Computed values

## gaseous C2HCl3, name: trichloroethylene
binary-encounter-Bethe (BEB) theory on Hartree-Fock orbitals with an ωB97M-V threshold results
remark: not checked against measurements
electron energy E_max at peak ionization cross section: 74 eV

## one added water molecule (whole or as two hydroxyls) in amorphous In-Zn oxide (In:Zn = 1:2), at a site beside a void where it rests at charge 0 as two hydroxyls, with O bonded to In at 2.12 Å, In at 2.20 Å, and O bonded to Zn at 1.99 Å, In at 2.25 Å, In at 2.33 Å, Fermi level at the conduction band minimum, against water vapour
HSE06 results
remark: a learned potential made the glass; not checked against measurements, and a related check on crystals missed; without dispersion; one site in one model
charged-state formation energy (q = 0): -0.30 eV

## CH3CH2OH on W(110)
detailed balance with unit sticking on optB88-vdW//rev-vdW-DF2 results
remark: the same calculation in rev-vdW-DF2 missed its lab check on binding energies
log10 k_des(200 °C) in s⁻¹: 6.2
log10 k_des(300 °C) in s⁻¹: 7.9
log10 k_des(400 °C) in s⁻¹: 9.1

## amorphous mixed oxide of indium, gallium and zinc in the atomic proportions 2:1:3, In atom (with a share of the trapped electrons; neighbours O at 2.20, 2.28 and 2.34 Å; nearest metal Ga at 3.21 Å; 1.92 Å from the defect) at an O vacancy (charge 0; the missing O was bonded to 2 In, 1 Ga and 1 Zn; nearest metals In at 1.9 Å, In at 2.2 Å, Ga at 2.4 Å, Zn at 3.0 Å and Zn at 3.4 Å)
r2SCAN ΔSCF results
remark: not checked against measurements; a learned potential made the glass; includes a lasting rearrangement of the glass
ΔBE(In 3d) relative to the In mean in the defect-free film: -0.43 eV

## isolated neutral Xe–Re atom pair, lowest-energy state found, with respect to the isolated atoms
scalar-relativistic r2SCAN results
remark: not checked against measurements; lacks spin-orbit coupling, which matters here
pair potential V(r) at r = 1.2 Å: 141.5 eV
pair potential V(r) at r = 1.3 Å: 95.06 eV
pair potential V(r) at r = 1.4 Å: 64.06 eV
pair potential V(r) at r = 1.5 Å: 42.96 eV
pair potential V(r) at r = 1.6 Å: 28.98 eV
pair potential V(r) at r = 1.8 Å: 13.44 eV

## two-Si-backed N dangling-bond trap near the Si3N4-on-Si(001) interface, z = 0.1 Å into amorphous Si3N4, with z = 0 at interface 2
TASK results
remark: one site in one model; one charge is only metastable; the same calculation in HSE06 missed its lab check
Fermi energy relative to the Si VBM at which charge states +1 and 0 are equally stable: -1.95 eV

## w-AlN, Na atom occupying an Al lattice site (NaAl), defect charge -2, conc. 1E20 cm-3, w/o free-carrier scattering, directional avg.
PBEsol (partly with r2SCAN force constants) + T-matrix and Boltzmann transport results
remark: the same calculation in r2SCAN missed its lab check on dopants that give free carriers; the defect's scattering is probably a little low
lattice thermal conductivity at room temperature with a boundary scattering length of 20 nm: 27.0 W/(m K)
lattice thermal conductivity at room temperature with a boundary scattering length of 100 nm: 55.5 W/(m K)
lattice thermal conductivity at room temperature with a boundary scattering length of 1000 nm: 97.9 W/(m K)

## Ir (#225), substitutional Br impurity (BrIr)
PBEsol + defect scattering theory results
specific residual resistivity (dilute limit): 5.24 μΩ cm per at.%

## theta-Al2O3, N atom occupying an O lattice site (NO), charge +2, spin 1/2, on the O site with 3 Al at a mean 1.83 Å, about C1 symmetry, nucleus: N with 1 O at 1.38 Å and 2 Al at 1.91 to 2.08 Å, part of the defect and with the most spin
r2SCAN on HSE06 geometries results
¹⁴N nuclear quadrupole coupling constant: -6.95 MHz
net spin within the atom's Voronoi cell: 0.701 electrons

## thermal atomic layer deposition of TiAl on the Al-terminated (110) surface of γ-TiAl by sequential exposure to TiCl4 and Al(C2H5)3, doses: 10 Pa for 2 s then 100 Pa for 10 s, with 5 s purges
a mean-field microkinetic model on RPBE//rev-vdW-DF2 (worse than guessing on published processes) results
remark: this model missed its lab check; saturation is unsure, as dense layers rebuild the surface; etching, with solid C favoured; that may be false, as this functional puts deposition too far uphill; the amount may depend on the film's assumed reach; the co-reactant alone keeps depositing its own metal; etching may be this functional's error
net growth per cycle of aluminum at a deposition temperature of 400 °C: -7.5 atoms/nm²
net growth per cycle of titanium at a deposition temperature of 400 °C: -7.5 atoms/nm²

## bare a-HfO2, etch step CCl4(g) → CCl3 (near the surface, with no covalent bond to it) + Cl (on 1 Hf), where the CCl3 is held as a cation (CCl4 breaking its C-Cl bond), simulation cell with a 1.19 nm² cross-section parallel to the surface
r2SCAN+rVV10 results
remark: one patch of a glass that a learned potential made
Cl-C separation at the saddle point (bond broken in the reaction): 2.65 angstrom
lower bound on the imaginary-mode wavenumber of the transition state: 90 cm⁻¹

## ZrO2 in the polar orthorhombic Pca2_1 phase, (101) film, εxx = εyy = -3%
r2SCAN+rVV10 results
V/N_cation: 32.78 Å3
average anion off-centring along the polar direction, relative to the fluorite sites: 0.314 angstrom
in-plane film stress, averaged over the two in-plane directions (tensile > 0): -12.6 GPa

## decomposition of chemisorbed SiH into hydrogen and silicon adatoms on Mo(110) pre-covered with 14.3 silicon atoms per nm², 1.12 nm² of surface per periodic cell
harmonic transition-state theory on rev-vdW-DF2 results
remark: this method missed its lab check on clean surfaces' barriers; the surface itself rearranges; the layer rearranges into a higher form than its reference, and a lower one may exist
base-10 logarithm of the per-site reverse rate constant in s⁻¹ at 300 °C and unit coverages: 8.0

## amorphous indium gallium zinc oxide (In:Ga:Zn = 2:3:1 in atomic ratio) with interstitial oxygen, at a site where it rests at charge 0 as a peroxide ion, with O bonded to Ga at 1.95 Å, In at 2.11 Å, and O bonded to Ga at 2.09 Å, In at 2.17 Å, In at 2.27 Å, Fermi level at the conduction band minimum, against ½O2
HSE06 results
remark: a learned potential made the glass; not checked against measurements, and a related check on crystals missed; one site in one model
charged-state formation energy (q = 0): 0.92 eV
charged-state formation energy (q = -2): -1.43 eV

## amorphous mixed oxide of indium, gallium and zinc in the atomic proportions 1:3:2, Ga atom (bonded to 4 O at 1.81 to 1.93 Å), defect-free, melt-quenched sample 2
HSE06 on r2SCAN geometries results
remark: such values missed their lab check; a learned potential made the glass
nuclear quadrupole coupling constant C_Q of ⁷¹Ga: 19.6 MHz

## the gas-phase reaction Zr(NMe2)3(NiPr2) → ZrH(NMe2)3 + iPrN=CMe2
transition-state theory on ωB97M(2)//PBE0-D3(BJ) results
remark: not checked against measurements; the saddle lies below the separated products
log10 of the high-pressure-limit unimolecular rate constant k∞ in s⁻¹ at 200 °C: -4.6
log10 of the high-pressure-limit unimolecular rate constant k∞ in s⁻¹ at 300 °C: -1.5
log10 of the high-pressure-limit unimolecular rate constant k∞ in s⁻¹ at 400 °C: 0.7

## (0001) plane of graphite, one impact of a neutral 36 eV Ar atom, incident along the normal, on a line that passes 0.08 Å from C at the top and 1.36 Å from C at the top, slab at 0 K, at the moment of the greatest force on the projectile
r2SCAN molecular dynamics results
remark: one trajectory, not a mean
net force on the projectile: 34.2 eV/Å
nearest-neighbour projectile–C separation dNN: 1.37 angstrom
instantaneous penetration depth of the projectile from the topmost host atom (negative above it): -0.99 angstrom
kinetic energy of the projectile: 10.12 eV

## an extra Bi atom in hydrogenated amorphous silicon carbonitride (SiCN:H) with 39% H, Fermi level at mid-gap
PBEsol on r2SCAN geometries results
remark: not checked against measurements; the glass is a bond-switching model
stable charge state q: 0.00 e

## amorphous InGaZnO4 (cooled at 3 K/ps), In atom (with a share of the trapped electrons; neighbours O at 2.09, 2.20, 2.37 and 2.59 Å; nearest metal Ga at 2.75 Å; 2.71 Å from the defect) at interstitial H (charge -1; as a hydroxyl; nearest metals Zn at 2.2 Å, In at 2.6 Å, Ga at 2.6 Å, In at 2.7 Å and In at 2.8 Å)
LAK on r2SCAN geometries results
remark: such values missed their lab check, which had only other elements; a learned potential made the glass; metals trap two of the electrons, and in HSE06 such forms are almost never as stable as charge +1; includes a lasting rearrangement of the glass
C_Q(¹¹⁵In): -431 MHz
ηQ: 0.73

## gaseous W(CO)2(NH3), name: amminedicarbonyltungsten
ωB97M-V without VV10//ωB97X-D3(BJ) results
total dipole moment: 10.24 D

## gas-phase ion-pair formation e⁻ + NbCl4(NHMe) → NbCl3(NHMe)⁺ + Cl⁻ + e⁻
PBE0-D3(BJ)//ωB97X-D3(BJ) results
remark: not checked against measurements
thermochemical threshold Eth(0 K): 6.67 eV

## gaseous CuCl(PMe3), name: chloro(trimethylphosphine)copper
B2GP-PLYP-D3(BJ)//ωB97X-D3(BJ) results
remark: not checked against measurements; the ion is at best metastable
vertical detachment energy of the anion: 0.29 eV

## α-quartz SiO2 (#154), S atom occupying an O lattice site neighboring an As atom occupying a Si lattice site (SO–AsSi), charge -1, atom: Si with 3 O at 1.61 to 1.63 Å and 1 S at 2.08 Å, 2.1 Å from the defect
r2SCAN ΔSCF results
remark: such values missed their lab check; the frozen core may make Si's shifts 10 to 20% too large
ΔEB(Si 2p) relative to the perfect crystal: -1.43 eV
initial-state term of ΔEB(Si 2p) (defective minus perfect crystal): -0.92 eV
final-state relaxation contribution to the Si 2p BE shift from the perfect-lattice value: -0.51 eV

## In,Ta-codoped polar orthorhombic HfO2 (Pca2₁) with 6.25% In and 6.25% Ta on the cation sites, relaxed lattice parameters and positions (zero stress), one Hf28In2Ta2O64 SQS, no configurational averaging
HSE06 results
remark: not checked against measurements
cell parameter a: 5.249 angstrom
cell parameter b: 5.028 angstrom
c-axis length: 5.062 angstrom

## non-crystalline Si3N4 with surface concentrations [NH2] = 4.3 nm⁻² and [NH] = 4.3 nm⁻², etch step (*N)3Si(NH2) + H2O(g) → (*N)3Si(OH) + NH3(g) (H2O replacing NH2), Si site, reactant r(Si-N) = 1.73, 1.73, 1.79, 1.79 Å, rupture of the 1.73 Å bond, A_cell = 1.16 nm²
r2SCAN+rVV10 results
remark: its edge-sharing tetrahedra may be unusually reactive; one patch of a glass that a learned potential made; one site of one small amorphous model; the surface is metastable, as it has a lower form
zero-point contribution to ΔE_rxn from separated reactants to separated products: 0.01 eV

## gaseous TeMe(NHMe), name: methyl(methylamido)tellurium
ωB97X-D3(BJ) results
distance between the central Te atom and a coordinating C atom: 2.133 angstrom
d(Te–N): 2.004 angstrom
C-Te-N bond angle: 99 deg

## 180° ferroelectric domain wall lying in the (10-10) plane of wurtzite Al0.667Sc0.167Y0.167N, IDB* zigzag inversion boundary, a single random decoration of 216 lattice sites
HSE06 on r2SCAN+rVV10 geometries results
remark: not checked against measurements
domain wall energy per unit area: 146 mJ/m²
mean areal energy barrier for flat-wall motion over one step: 370 mJ/m²

## silicon replacing nickel at a Σ5 (210)[001] symmetrical tilt boundary in CsCl-structured NiAl, solute concentration per unit boundary area: 1.36 nm⁻²
r2SCAN + Landauer transport results
remark: this method missed its lab check on pure metals' clean boundaries; may not be converged
increase in resistance-area product over the clean boundary: 0.075 fΩ m²
RA product: 0.892 fΩ m²
mean reflection coefficient for electrons: 47.6 %
Landauer conductance per unit area: 0.5332 ×10¹⁵ S/m²

## amorphous MoO3 with 4.1 OH per nm² (a model of molybdenum's native oxide), reaction O-[C3H9Si]* + Hf(NMe2)4 → O-Hf(NMe2)3* + [C3H9Si]NMe2 (Hf(NMe2)4 = tetrakis(dimethylamido)hafnium) at a full inhibitor layer of (dimethylamino)trimethylsilane (bound by SiMe3(NMe2) + H* → SiC3H9* + C2H7N; 2.7 per nm²), less one molecule per cell,, 1.46 nm² cell, gas at 10 Pa
transition-state theory on r2SCAN+rVV10 results
remark: not checked against measurements; a structure isn't fully relaxed; from a constrained structure, not a true saddle; its electronic state is in doubt; may be too low, as electrons probably enter the slab's coarsely sampled conduction band; one patch of a glass that a learned potential made; with estimated vibrations
log10(r_net / s⁻¹) per site at 150 °C, competing reactions neglected: -24.0
log10(r_net / s⁻¹) per site at 250 °C, competing reactions neglected: -19.1
log10(r_net / s⁻¹) per site at 350 °C, competing reactions neglected: -16.6

## wurtzite-structure GaN with 16.7% of its cation sites occupied by Y, (0001) film, in-plane biaxial strain +1%, a single quasi-random Ga40Y8N48 configuration
PBEsol results
remark: not checked against measurements
cell parameter a: 3.320 angstrom
c-axis length: 5.207 angstrom

## bare Cu(111), reaction Hf(NMe2)4 → C8H23HfN4* + H* (by C-H scission; Hf(NMe2)4 = tetrakis(dimethylamido)hafnium) at a full inhibitor layer of pivalic acid (bound by tBuCOOH → C5H9O2* + ½ H2; 3.4 per nm²), 1.48 nm² cell, gas at 10 Pa
transition-state theory on optB88-vdW//r2SCAN+rVV10 results
remark: not checked against measurements; a product has no bond to the surface, and might desorb; assumes that the H is carried off; the inhibitors move aside, over an unknown barrier; with estimated vibrations
log10(r_net / s⁻¹) per site at 150 °C, competing reactions neglected: -17.4
log10(r_net / s⁻¹) per site at 250 °C, competing reactions neglected: -15.1
log10(r_net / s⁻¹) per site at 350 °C, competing reactions neglected: -13.5

## gas-phase dissociative ionization e⁻ + CuH(dmap) → Cu(dmap)⁺ + H + 2 e⁻, dmap: 1-dimethylamino-2-propoxo
B2GP-PLYP-D3(BJ)//ωB97X-D3(BJ) results
remark: not checked against measurements
thermochemical threshold Eth(0 K): 9.27 eV